When interstitial O near the interface of amorphous ZrO2 on amorphous Al2O3 (4.9 Å into the amorphous Al2O3 from interface 1, bonded to 2 Al + 1 O at charge +2, bonded to 4 Al at charge -2) is calculated with HISS (remark: one site in one model; includes a wider rearrangement of the stack; not converged with the cell's size; the same calculation in HSE06 missed its lab check), the effective correlation energy U_eff at charge state 0 is 1.20 eV and the effective correlation energy U_eff at charge state -1 is -0.76 eV.

When N on O's site near the interface of SiO2 on Si(001) (0.3 Å from interface 2 into the Si, bonded to 2 Si atoms) is calculated with r2SCAN meta-GGA (remark: one site in one model; includes a wider rearrangement of the stack; its depth differs with its charge; the same calculation in HSE06 missed its lab check), the effective correlation energy U_eff at charge state 0 is 0.52 eV.

When a Ge vacancy near the SiO2/Si0.5Ge0.5(001) interface (Si0.5Ge0.5 strained to Si) (2.0 Å from interface 2 on the Si0.5Ge0.5 side, at a site with 1 Ge and 3 Si nearest neighbours) is calculated with TASK (remark: one site in one model; a nearby site is lower; a lower state of another sort isn't counted; the defect moves or rebonds away from this site; includes a wider rearrangement of the stack; not converged with the cell's size; the same calculation in HSE06 missed its lab check), the effective correlation energy U_eff at charge state -1 is 0.10 eV.

When a V_O defect in the vicinity of the interface between Al2O3 and the As-terminated (001) surface of In0.5Ga0.5As (in amorphous Al2O3, 1.8 Å from interface 1, where the upper (001) face of In0.5Ga0.5As, terminated by As, meets Al2O3, with 4 bonds to Al) is calculated with HISS (remark: one site in one model; the same calculation in HSE06 missed its lab check), the effective correlation energy U_eff at charge state -1 is -0.39 eV.

We ran HSE06 hybrid DFT on interstitial hydrogen near the interfaces of SiO2 with the two polar faces of Al0.25Ga0.75N (3.4 Å into the Al0.25Ga0.75N from interface 1, the metal face, (0001), of Al0.25Ga0.75N against SiO2, bonded to 1 N at charge +1, bonded to 2 Al + 1 Ga at charge -1) (remark: one site in one model; the H stays a proton, with its electrons on the stack's own atoms; its depth differs with its charge; this method missed its lab check) and found that its effective correlation energy U_eff at charge state 0 is -1.43 eV.

We ran HISS on an O vacancy near the interface of HfO2/SiO2 on the Si(110) substrate (0.3 Å into amorphous SiO2 from interface 2, the first SiO2/HfO2 interface, site bonded to 1 Hf + 1 Si) (remark: one site in one model; includes a wider rearrangement of the stack; not converged with the cell's size; the same calculation in HSE06 missed its lab check) and found that its effective correlation energy U_eff at charge state +1 is -1.49 eV.

When interstitial hydrogen close to the interface between HfO2 and GaN(0001) (in GaN, 0.1 Å from interface 2 on its N face (000-1) facing HfO2, relaxed with 1 N bond(s) at charge +1 and 2 Hf bond(s) at charge -1) is calculated with HSE06 hybrid DFT (remark: one site in one model; the H stays a proton, with its electrons on the stack's own atoms; this method missed its lab check), the effective correlation energy U_eff at charge state 0 is -1.83 eV.

When N-on-O substitutional defect near the amorphous Al2O3/amorphous InGaZnO4 heterointerface (2-coordinated site (all Al) in amorphous Al2O3, 2.6 Å away from interface 2) is calculated with HSE06 hybrid DFT (remark: one site in one model; includes a wider rearrangement of the stack; not converged with the cell's size; an unsure charge correction; its depth differs with its charge; this method missed its lab check), the effective correlation energy U_eff at charge state +4 is 1.83 eV and the effective correlation energy U_eff at charge state +3 is -2.36 eV.

We ran r2SCAN meta-GGA on interstitial C near the SiO2/4H-SiC interfaces on both polar faces (model 3) (1.5 Å into the 4H-SiC from interface 1, the Si face, (0001), of 4H-SiC against SiO2, bonded to 2 C + 1 Si at charge +2, bonded to 1 C + 3 Si at charge -2) (remark: one site in one model; the defect moves or rebonds away from this site; its depth differs with its charge; the same calculation in HSE06 missed its lab check) and found that its effective correlation energy U_eff at charge state +1 is 0.78 eV and its effective correlation energy U_eff at charge state 0 is 1.28 eV.

When N_O in amorphous In-Ga-Zn-O (In:Ga:Zn = 1:2:1) (site-averaged value) is calculated with HSE06 hybrid DFT (remark: a learned potential made the glass; not checked against measurements, and a related check on crystals missed; a single hole may be bound too weakly), the correlation energy U is 0.04 eV.

When an O vacancy in the interfacial region of orthorhombic HfO2(100) on amorphous Al2O3 (o-HfO2, d = 2.8 Å from interface 2, 4 Hf neighbours) is calculated with r2SCAN meta-GGA (remark: one site in one model; the same calculation in HSE06 missed its lab check), the effective correlation energy U_eff at charge state 0 is 1.51 eV and the effective correlation energy U_eff at charge state -1 is 0.31 eV.

When a Ge vacancy near the SiO2/Si0.75Ge0.25(001) interface (Si0.75Ge0.25 strained to Si) (2.1 Å from interface 1 on the Si0.75Ge0.25 side, at a site with 1 Ge and 3 Si nearest neighbours) is calculated with HSE06 hybrid DFT (remark: one site in one model; the defect moves or rebonds away from this site; includes a wider rearrangement of the stack; its rebonding leaves an atom further out short of a bond; not converged with the cell's size; this method missed its lab check), the effective correlation energy U_eff at charge state +1 is 0.13 eV.

We ran TASK on interstitial H near the Si(001)/Si2N2O interface (site in a-Si2N2O at 0.1 Å from interface no. 2, bound to 1 N in the +1 state and to 1 Si in the -1 state) (remark: one site in one model; its depth differs with its charge; the same calculation in HSE06 missed its lab check) and found that its effective correlation energy U_eff at charge state 0 is -1.06 eV.

When In-on-Hf substitutional defect near the amorphous HfO2/amorphous In3GaZn2O8 heterointerface (6-coordinated site (all O) in amorphous In3GaZn2O8, 0.0 Å away from interface 1) is calculated with HISS (remark: one site in one model; involves a charge at which the stack's own anions bond to each other; the same calculation in HSE06 missed its lab check), the effective correlation energy U_eff at charge state 0 is -0.98 eV.

When interstitial hydrogen near the interfaces of Si3N4 with the two polar faces of GaN (1.0 Å from interface 1 into the amorphous Si3N4 layer, Ga-polar GaN(0001) in contact with a-Si3N4, +1 charge state bonded to 1 N, -1 charge state bonded to 1 Si) is calculated with HSE06 hybrid DFT (remark: one site in one model; the defect moves or rebonds away from this site; this method missed its lab check), the effective correlation energy U_eff at charge state 0 is -3.06 eV.

We ran r2SCAN meta-GGA on an As vacancy near the interface of pseudomorphic In0.5Ga0.5As on InP(001) (3.7 Å into the In0.5Ga0.5As from interface 1, at a site bonded to 2 Ga + 2 In) (remark: one site in one model; the defect moves or rebonds away from this site; not converged with the cell's size; the same calculation in HSE06 missed its lab check) and found that its effective correlation energy U_eff at charge state -2 is -0.16 eV.

When interstitial hydrogen near the interface between amorphous HfO2 and monolayer WS2 (site in a-HfO2 at 6.0 Å from interface no. 1, bound to 1 O in the +1 state and to 2 Hf in the -1 state) is calculated with HSE06+D3(BJ) (remark: one site in one model; not converged with the cell's size; its depth differs with its charge; this method missed its lab check), the effective correlation energy U_eff at charge state 0 is -3.76 eV.

We ran HISS on Ga vacancy near the pseudomorphic Al0.5Ga0.5N/GaN(0001) interface (GaN (0001) Ga-face against Al0.5Ga0.5N, interface 1, 3.6 Å into GaN, site bonded to 4 N) (remark: one site in one model; the defect moves or rebonds away from this site; includes a wider rearrangement of the stack; the same calculation in HSE06 missed its lab check) and found that its effective correlation energy U_eff at charge state +3 is 0.85 eV.

When Ta on Hf's site near the interface of monoclinic HfO2(001) on amorphous SiO2 (1.0 Å into the monoclinic HfO2 from interface 2, at a site bonded to 7 O) is calculated with r2SCAN meta-GGA (remark: one site in one model; the same calculation in HSE06 missed its lab check), the effective correlation energy U_eff at charge state 0 is 0.67 eV.

We ran TASK on In-on-Si substitutional defect near the amorphous SiO2/amorphous InGaZnO4 heterointerface (4-coordinated site (all O) in amorphous SiO2, 5.8 Å away from interface 2) (remark: one site in one model; involves a charge at which the stack's own anions bond to each other; not converged with the cell's size; the same calculation in HSE06 missed its lab check) and found that its effective correlation energy U_eff at charge state +1 is 0.88 eV and its effective correlation energy U_eff at charge state 0 is -1.12 eV.

When a Ga vacancy near the interface of pseudomorphic Al0.25Ga0.75N on GaN(0001) (1.0 Å into the Al0.25Ga0.75N from interface 2, the N face, (000-1), of GaN against Al0.25Ga0.75N, at a site bonded to 4 N) is calculated with r2SCAN meta-GGA (remark: one site in one model; the defect moves or rebonds away from this site; not converged with the cell's size; the same calculation in HSE06 missed its lab check), the effective correlation energy U_eff at charge state +3 is 0.89 eV.

When a vacancy on the Ga site near the interface of HfO2 and GaAs (110) (d = 3.3 Å from interface 2 into GaAs, bottom (110) face of GaAs facing HfO2, 4-fold As coordination) is calculated with r2SCAN meta-GGA (remark: one site in one model; the defect moves or rebonds away from this site; includes a wider rearrangement of the stack; not converged with the cell's size; the same calculation in HSE06 missed its lab check), the effective correlation energy U_eff at charge state +2 is -0.55 eV and the effective correlation energy U_eff at charge state +1 is 0.89 eV.

We ran TASK on interstitial H near the interface of HfO2 on In-terminated InAs(001) (4.7 Å into the amorphous HfO2 from interface 2, the lower cation-terminated (001) face of InAs against HfO2, bonded to 1 O at charge +1, bonded to 2 Hf at charge -1) (remark: one site in one model; the same calculation in HSE06 missed its lab check) and found that its effective correlation energy U_eff at charge state 0 is -3.97 eV.

When an O vacancy near the interface of amorphous Y2O3 on amorphous SiO2 (5.6 Å into the amorphous SiO2 from interface 1, at a site bonded to 2 Si) is calculated with HISS (remark: one site in one model; includes a wider rearrangement of the stack; an unsure charge correction; the same calculation in HSE06 missed its lab check), the effective correlation energy U_eff at charge state +1 is -2.00 eV.